Simulation summary

Task: estimate the PBEsol on HSE06 geometries result for the hydrogen interstitial neighboring an yttrium substitutional on zirconium (H(i)–Y(Zr)) in ordered Hf0.5Zr0.5O2 (space group Pc, #7) (polar orthorhombic phase, Hf and Zr in alternate (001) planes, charge -1, spin 1/2, about C1 symmetry, nucleus: Zr with 7 O at 2.04 to 2.31 Å, 3.55 Å from the atom with the most spin) (remark: hardly checked against measurements for such a metal; this charge is never the stable one; much of the isotropic part may be the PAW potential's error; the isotropic part is numerically unsure by about 3 MHz; the orbital term is left out, and may be large; the isotropic part lacks core polarization).
Answer: a_iso(⁹¹Zr) -9.43 MHz

Q: What does PBEsol on HSE06 geometries give for a native oxygen interstitial neighboring a hafnium substitutional on zirconium (O(i)–Hf(Zr)) in monoclinic ZrO2 (space group P2_1/c, #14) (charge +1, spin 1/2, about C1 symmetry, nucleus: Zr with 8 O at 2.07 to 2.58 Å, 2.58 Å from the atom with the most spin) (remark: this charge is never the stable one; the isotropic part is numerically unsure by about 3 MHz; the isotropic part lacks core polarization)?
A: The a_iso(⁹¹Zr) is 2.43 MHz.

Q: What does DD-PBE0 on HSE06 geometries give for an aluminum substitutional on silicon neighboring an aluminum substitutional on silicon (Al(Si)–Al(Si)) in ZrSiO4 (space group I4_1/amd, #141) (charge -1, spin 1/2, about Cs symmetry, nucleus: Zr with 8 O at 2.11 to 2.34 Å, 2.34 Å from the atom with the most spin) (remark: this charge is never the stable one; the isotropic part is numerically unsure by about 3 MHz; the isotropic part lacks core polarization)?
A: The a_iso(⁹¹Zr) is 6.51 MHz.